Calculated properties

PdAg2Cu3Sn6 (space group P3m1), +1% uniaxial strain along [0001] by r²SCAN => average DOS within approximately ±0.4 eV of the Fermi level 0.348 states/eV per atom, strain energy per atom 0.617 meV/atom, longitudinal stress in uniaxial tension (+) or compression (−) 1.091 GPa